Within TASK, an O vacancy decorated with NH near the interface of amorphous Al₂O₃ on amorphous InGaZnO₄ (0.4 Å deep in a-Al₂O₃, measured from interface 2) (remark: one site in one model; the glass itself may hold the carrier; the passivant doesn't stay bonded at the defect; includes a wider rearrangement of the stack; an unsure charge correction; the same calculation in HSE06 missed its lab check) is found to have a transition level above valence band of amorphous InGaZnO4 (+6/+5) of 0.31 eV and a transition level above valence band of amorphous InGaZnO4 (+5/0) of 0.87 eV.
Within HSE06, Ga_Si near the a-SiO₂/a-InGaZnO₄ interface (5.7 Å from interface 1 in a-SiO₂, coordinated by 4 O) (remark: one site in one model; involves a charge at which the stack's own anions bond to each other; this method missed its lab check) is found to have a transition level above valence band of amorphous InGaZnO4 (+1/0) of 0.04 eV, a transition level below conduction band of amorphous InGaZnO4 (+1/0) of 2.58 eV, a transition level above valence band of amorphous SiO2 (+1/0) of 0.80 eV and a transition level below conduction band of amorphous SiO2 (+1/0) of 6.67 eV.